{"formula": "GeSn3Te4", "sg": "R3m", "case": "(11-20) slab, outermost layer half a plane of Sn2Te2, subsurface SnGeTe2", "xc": "r2SCAN+rVV10", "direction-averaged surface stress (tensile positive) [N/m]": 0.1}
{"formula": "C6H4Cl3CsN2O3", "sg": "P21/m", "case": "(1 1 0) slab, outermost layer half a plane of H, subsurface 2 H, N, O, half a plane of H and OCl", "xc": "r2SCAN+rVV10", "direction-averaged surface stress (tensile positive) [N/m]": 0.1}
{"formula": "Ca2RhAl3", "sg": "P63/mmc", "case": "(10-10) surface, ending in Ca2Al over 2 Al", "xc": "r2SCAN meta-GGA", "direction-averaged surface stress (tensile positive) [N/m]": 1.3}
{"formula": "B4Ca2Ir5", "sg": "Fmmm", "case": "(0 1 0) slab, outermost layer half a plane of Ca2Ir, subsurface 2 B", "xc": "r2SCAN meta-GGA", "direction-averaged surface stress (tensile positive) [N/m]": 0.4}
{"formula": "AgInW2O8", "sg": "P2/c", "case": "(010) surface, ending in 4 O over AgIn", "xc": "r2SCAN meta-GGA", "direction-averaged surface stress (tensile positive) [N/m]": 1.2}
{"formula": "L12 NbZn3", "sg": "Pm-3m", "case": "(110) surface, ending in half a plane of Zn over NbZn", "xc": "r2SCAN meta-GGA", "direction-averaged surface stress (tensile positive) [N/m]": 1.0}
{"formula": "Bi2CoNiO6", "sg": "P21/c", "case": "(0 1 0) slab, outermost layer O, subsurface O and Bi", "xc": "r2SCAN meta-GGA", "direction-averaged surface stress (tensile positive) [N/m]": 1.7}
{"formula": "CuNiScSi2", "sg": "I-4m2", "case": "(0 0 1) slab, outermost layer half a plane of Sc, subsurface Si", "xc": "r2SCAN meta-GGA", "direction-averaged surface stress (tensile positive) [N/m]": 0.3}